Calculated properties

Q: What does r²SCAN give for interstitial O at the (211) twin boundary in θ-CuAl2 (1.36 solute atoms per nm²) (remark: not checked against measurements; may include another fault beside the boundary)?
A: The segregation energy from the same sort of site in bulk CuAl₂ (negative if bound) at the most stable site is -0.40 eV.